hybrid DFT (HSE06) run on a Ga dangling bond (backed by three N) with Si in place of the Ga near the interface of Al2O3 on Al0.25Ga0.75N(0001), 0.8 Å into the Al0.25Ga0.75N from interface 1, the Ga face, (0001), of Al0.25Ga0.75N against Al2O3 (remark: one site in one model; the defect moves or rebonds away from this site; its depth differs with its charge; this method missed its lab check) finished: ε(+2/+1) − E_VBM, Al0.25Ga0.75N = 2.35 eV
HISS run on N vacancy near the interface of Si3N4 on the polar faces of Al0.25Ga0.75N, 1.4 Å into the amorphous Si3N4 from interface 2, the N face, (000-1), of Al0.25Ga0.75N against Si3N4, at a site bonded to 3 Si (remark: one site in one model; a metastable level in HSE06; the same calculation in HSE06 missed its lab check) finished: ε(+1/0) − E_VBM, Al0.25Ga0.75N = 3.90 eV
hybrid DFT (HSE06) run on Ga dangling bond (backed by three N) with added F near the interface of SiO2 on the polar faces of Al0.25Ga0.75N, 0.5 Å into the Al0.25Ga0.75N from interface 1, the metal face, (0001), of Al0.25Ga0.75N against SiO2 (remark: one site in one model; one charge is only metastable; a lower structure may be missing; the passivant doesn't stay bonded at the defect; the defect moves or rebonds away from this site; this method missed its lab check) finished: ε(0/-1) − E_VBM, Al0.25Ga0.75N = 3.79 eV, ε(-1/-2) − E_VBM, Al0.25Ga0.75N = 4.26 eV